Simulation summary

hydroxylated monoclinic HfO2(001) surface (7.6 bridging OH/nm²), C atom (bonded to 2 C and N) of intact adsorbed aniline, coverage 0.95 per nm² | r2SCAN ΔSCF on r2SCAN+rVV10 geometries (remark: not checked against measurements) | C 1s binding energy minus that of C attached to N and 2 C in gas-phase C₆H₅NH₂ -0.23 eV | initial-state part of the C 1s shift (relative to C bonded to N and 2 C in gaseous aniline) 0.87 eV | final-state (screening) part of the C 1s shift (relative to C bonded to N and 2 C in gaseous aniline) -1.10 eV
α-cristobalite SiO2(101) with 4.9 Q³ silanols/nm², C atom (in a molecule with no bond to the surface; bonded to 2 H, N and C; one of 8 alike) of intact adsorbed Hf(NEt2)4, coverage 0.61 per nm² | r2SCAN ΔSCF on r2SCAN+rVV10 geometries (remark: not checked against measurements; at best metastable, as a reacted form is lower) | core-level C 1s binding-energy shift (relative to C bonded to 2 H, N and C in gaseous Hf(NEt2)4, a mean over 8 such atoms) 0.33 eV | initial-state part of the C 1s shift (relative to C bonded to 2 H, N and C in gaseous Hf(NEt2)4, a mean over 8 such atoms) 0.76 eV | final-state (screening) part of the C 1s shift (relative to C bonded to 2 H, N and C in gaseous Hf(NEt2)4, a mean over 8 such atoms) -0.43 eV